Simulation summary

Q: What does r²SCAN with a full core hole give for an O atom (neighbours Ga at 1.91 Å (which has 4 O), Zn at 2.02 Å (4 O), In at 2.04 Å (5 O), In at 2.41 Å (6 O)) in amorphous-phase InGaZnO<sub>4</sub> (pristine, quenched model 3, 1 eV broadening, energies calibrated against the measured ZnO peak) (remark: not checked against measurements; a learned potential made the glass)?
A: The peak cross-section of the O K-edge absorption (1st of 3 peaks) is 0.92 Mb, the peak cross-section of the O K-edge absorption (2nd of 3 peaks) is 0.84 Mb and the peak cross-section of the O K-edge absorption (3rd of 3 peaks) is 0.87 Mb.